Calculations on Mo4Ta3W2 (P-3m1) with DFT (r2SCAN) yield a lattice constant a of 4.517 Å and a lattice constant c of 8.321 Å.
Calculations on the (0001) face of Cu3Pd (P63/mmc) (8.4 Å film) with hybrid DFT (HSE06) yield a work function of 4.7 eV.
Calculations on the (001) face of B3Nb2 (Cmcm) (7.8 Å film) with DFT (r2SCAN) yield a theoretical band gap of 0.0 eV.
With r2SCAN+rVV10, we obtain for a neutral scandium antisite on the indium site (Sc_In) in In2N3Sc (Immm) (30-atom cell, from the pure elements) (remark: doubtful: it includes the strain energy of another functional's geometry) a formation energy of -4.5 eV.
With hybrid DFT (HSE06), we obtain for the (001) face of NiO6V2 (C2/c) (10.6 Å film) a surface energy of 0.7 J/m².
Calculations on a neutral tin antisite on the selenium site (Sn_Se) (site 4 of 6) in a sheet of SSe3SnTi (36-atom cell) with DFT (r2SCAN) yield a density of states within about 0.4 eV of the Fermi level of 0.295 states/eV per atom.
Calculations on the (100) face of Ba2HgPSb (P21/m) (7.6 Å film) with TASK yield an ionization energy of 2.7 eV.
Calculations on Hf3OZn (Cmcm) with hybrid DFT (HSE06) yield a theoretical band gap of 0.0 eV.
Calculations on a neutral tellurium antisite on the selenium site (Te_Se) (site 3 of 3) in Mg2Se3Te2Zn3 (Cm) (30-atom cell) with DD-RSH-CAM yield a theoretical widest gap near the Fermi level of 2.844 eV and a theoretical gap between filled and empty levels of 2.844 eV.
With DFT (r2SCAN), we obtain for the (11-20) face of Co2Mo3RuSi3 (P3m1) (3.9 Å film) a work function of 4.4 eV.
Calculations on the (110) face of MnNi2Zn (Fm-3m) (8.0 Å film) with DFT (LDA) yield a magnetic moment of 1.1 μB per atom.
With rev-vdW-DF2, we obtain for neutral interstitial selenium (Se_i) in SSeW (Pmma) (24-atom cell, from the pure elements) (remark: doubtful: it includes the strain energy of another functional's geometry) a formation energy of 3.0 eV.
Calculations on a neutral germanium vacancy (V_Ge) (site 3 of 4) in Ge4IrRh3 (Pm) (32-atom cell) with DFT-PBEsol yield a density of states within about 0.4 eV of the Fermi level of 0.522 states/eV per atom.
With DFT (r2SCAN), we obtain for IrMoV2Zr2 (Cmcm) a density of states within about 0.4 eV of the Fermi level of 0.796 states/eV per atom and an energy of mixing from Zr2V3Ir and Zr2Mo3Ir in the P63/mmc structure of -25.86 meV/atom.
Calculations on V5Mo7 (C2/m) with DFT (r2SCAN) yield a formation energy of -0.1 eV per atom.
With DFT-PBEsol, we obtain for Ga2GdPd2Si (Cmmm) a bulk modulus of 131 GPa.
With hybrid DFT (HSE06), we obtain for F6Li2Pt (P42/mnm) a theoretical smallest direct gap of 4.774 eV.
Calculations on the (110) face of I5In4Rb (I4/m) (7.7 Å film) with r2SCAN+SOC yield an ionization energy of 5.4 eV.
With r2SCAN+D3(BJ), we obtain for a neutral aluminum vacancy (V_Al) in AlClS (P21/m) (48-atom cell) a net spin moment of the cell of 1 μB and a largest spin moment on one atom of 0.354 μB.
Calculations on F substituting for O in tetragonal YOCl (P4/nmm) (1 in 8) with AM05 yield a theoretical widest gap near the Fermi level of 4.518 eV and a theoretical gap between filled and empty levels of 0.000 eV.
With hybrid DFT (HSE06), we obtain for the (100) face of GaNSr (P4/nmm) (5.7 Å film) a theoretical band gap of 0.7 eV.
With DFT (r2SCAN), we obtain for Lu4O14TiZr3 (R-3m) (remark: doubtful) a hole mass (harmonic mean over directions) of 1.287 m_e.
Calculations on the (11-20) face of BaBi2Li4 (R-3m) (12.1 Å film) with DFT (LDA) (remark: doubtful: it includes the strain energy of another functional's geometry) yield a surface energy of 0.7 J/m².
Calculations on a substitutional zinc impurity at the copper site (Zn_Cu) in CuF6K2Ni (I4/mmm) (1 in 4) with DFT-PBEsol yield a substitution energy of -2.1 eV.